RhCl(PF3)2* → Rh(PF3)2* + Cl* on Rh(111) with 2.5 × 10¹⁴ Cl atoms/cm² present beforehand, A = 1.57 nm²
functional: rev-vdW-DF2
stretched Rh-Cl bond length in the TS geometry (bond breaking): 2.96 Å
magnitude of the imaginary vibrational wavenumber at the saddle point, slab kept rigid: 15 cm-1
total net Bader charge of the adsorbed species in the TS geometry: -0.38 e
E_ZPE(TS) − E_ZPE(IS): -0.01 eV